First-principles data

Calculations on SrRh3Sn2 (P6/mmm) with r²SCAN yield an ε2^inter(3 eV) of 6.7 and an ε2^inter(5 eV) of 6.2. Calculations on CoTi2S4 (Fd-3m) with r²SCAN yield an ε2^inter(3 eV) of 6.5 and an ε2^inter(5 eV) of 7.9. With r²SCAN, we obtain for Sc13Ni6In (R-3m) an ε2^inter(0.5 eV) of 60, an ε2^inter(0.75 eV) of 37, an ε2^inter(1 eV) of 35, an ε2^inter(1.25 eV) of 30, an ε2^inter(1.5 eV) of 26 and an ε2^inter(2 eV) of 21. With r²SCAN, we obtain for Au4Ga3 (I4/mmm) an ε2^inter(3 eV) of 14 and an ε2^inter(5 eV) of 5.0. With r²SCAN, we obtain for Y3Mg3Ir2Pd (P-62m) an ε2^inter(0.5 eV) of 66, an ε2^inter(0.75 eV) of 55, an ε2^inter(1 eV) of 44, an ε2^inter(1.25 eV) of 35, an ε2^inter(1.5 eV) of 29 and an ε2^inter(2 eV) of 18. Calculations on ScNbCu (P4/nmm) with r²SCAN yield an ε2^inter(0.5 eV) of 60, an ε2^inter(0.75 eV) of 44, an ε2^inter(1 eV) of 39, an ε2^inter(1.25 eV) of 27, an ε2^inter(1.5 eV) of 20 and an ε2^inter(2 eV) of 22. Calculations on Sr2MgIn3Ga4 (P-4m2) with r²SCAN yield an ε2^inter(3 eV) of 20 and an ε2^inter(5 eV) of 4.5. Calculations on CaIr12B6 (R-3m) with r²SCAN yield an ε2^inter(3 eV) of 18 and an ε2^inter(5 eV) of 9.1. Calculations on BaPt2Ge2 (Cmcm) with r²SCAN yield an ε2^inter(3 eV) of 11 and an ε2^inter(5 eV) of 6.0. With r²SCAN, we obtain for Pd4Pt2Cu3 (C2/m) an ε2^inter(3 eV) of 11 and an ε2^inter(5 eV) of 5.4. Calculations on Sc8C3N (R-3m) with r²SCAN yield an ε2^inter(0.5 eV) of 31, an ε2^inter(0.75 eV) of 14, an ε2^inter(1 eV) of 12, an ε2^inter(1.25 eV) of 15, an ε2^inter(1.5 eV) of 18 and an ε2^inter(2 eV) of 9.7. With r²SCAN, we obtain for Zr2Ti3Rh (R-3m) an ε2^inter(3 eV) of 16 and an ε2^inter(5 eV) of 11. With r²SCAN, we obtain for La6Ir2PtAu3 (C2/m) an ε2^inter(0.5 eV) of 46, an ε2^inter(0.75 eV) of 19, an ε2^inter(1 eV) of 22, an ε2^inter(1.25 eV) of 28, an ε2^inter(1.5 eV) of 33 and an ε2^inter(2 eV) of 13. Calculations on Zr2IrPt3Si4 (P-4m2) with r²SCAN yield an ε2^inter(3 eV) of 17 and an ε2^inter(5 eV) of 9.2. Calculations on La2Pt3CuZn4 (P-4m2) with r²SCAN yield an ε2^inter(0.5 eV) of 86, an ε2^inter(0.75 eV) of 64, an ε2^inter(1 eV) of 38, an ε2^inter(1.25 eV) of 24, an ε2^inter(1.5 eV) of 21 and an ε2^inter(2 eV) of 11. With r²SCAN, we obtain for GdZrAu2Ga2 (P-6m2) an ε2^inter(0.5 eV) of 16, an ε2^inter(0.75 eV) of 6.2, an ε2^inter(1 eV) of 13, an ε2^inter(1.25 eV) of 26, an ε2^inter(1.5 eV) of 28 and an ε2^inter(2 eV) of 21. With r2SCAN+rVV10, we obtain for CaSn3Se4 (Cmmm) an ε2^inter(0.5 eV) of 5.4, an ε2^inter(0.75 eV) of 6.0, an ε2^inter(1 eV) of 7.4, an ε2^inter(1.25 eV) of 9.9, an ε2^inter(1.5 eV) of 14 and an ε2^inter(2 eV) of 16. Calculations on Hf6ZnSe2 (P-62m) with r²SCAN yield an ε2^inter(3 eV) of 15 and an ε2^inter(5 eV) of 8.3. Calculations on NiPt2O6 (P-31m) with r2SCAN+U yield an ε2^inter(3 eV) of 5.8 and an ε2^inter(5 eV) of 8.7. With r²SCAN, we obtain for MgCoNiGa (F-43m) an ε2^inter(3 eV) of 8.5 and an ε2^inter(5 eV) of 8.5. Calculations on Ta2Se2S (P21/m) with r²SCAN yield an ε2^inter(3 eV) of 9.4 and an ε2^inter(5 eV) of 9.5. Calculations on ZrPdAl (Cmcm) with r²SCAN yield an ε2^inter(0.5 eV) of 55, an ε2^inter(0.75 eV) of 41, an ε2^inter(1 eV) of 28, an ε2^inter(1.25 eV) of 29, an ε2^inter(1.5 eV) of 26 and an ε2^inter(2 eV) of 16. Calculations on Ca6Ir7Al16 (Fm-3m) with r²SCAN yield an ε2^inter(3 eV) of 7.8 and an ε2^inter(5 eV) of 7.5. With r²SCAN, we obtain for Ca8RhSn2 (C2/m) an ε2^inter(3 eV) of 8.9 and an ε2^inter(5 eV) of 3.9. With r²SCAN, we obtain for Zr2AlSn (P2_1/m) an ε2^inter(3 eV) of 13 and an ε2^inter(5 eV) of 11. With r²SCAN, we obtain for Sr2Ca2Ag15 (R-3m) an ε2^inter(0.5 eV) of 90, an ε2^inter(0.75 eV) of 51, an ε2^inter(1 eV) of 29, an ε2^inter(1.25 eV) of 19, an ε2^inter(1.5 eV) of 12 and an ε2^inter(2 eV) of 5.8. Calculations on InSbTe3 (P2_1/m) with r2SCAN+rVV10 yield an ε2^inter(3 eV) of 29 and an ε2^inter(5 eV) of 5.0. With r²SCAN, we obtain for Ru2ZnGa2 (P4/mbm) an ε2^inter(0.5 eV) of 5.7, an ε2^inter(0.75 eV) of 27, an ε2^inter(1 eV) of 41, an ε2^inter(1.25 eV) of 34, an ε2^inter(1.5 eV) of 36 and an ε2^inter(2 eV) of 17. Calculations on MgAu3Zn2 (Cmmm) with r²SCAN yield an ε2^inter(3 eV) of 5.1 and an ε2^inter(5 eV) of 3.5. With r²SCAN, we obtain for LaPdIn4 (Cmcm) an ε2^inter(3 eV) of 13 and an ε2^inter(5 eV) of 6.3. With r²SCAN, we obtain for Ti2TaV2B6 (Cmmm) an ε2^inter(3 eV) of 18 and an ε2^inter(5 eV) of 10. Calculations on V2CSe (P63/mmc) with r²SCAN yield an ε2^inter(0.5 eV) of 97, an ε2^inter(0.75 eV) of 65, an ε2^inter(1 eV) of 46, an ε2^inter(1.25 eV) of 29, an ε2^inter(1.5 eV) of 23 and an ε2^inter(2 eV) of 12.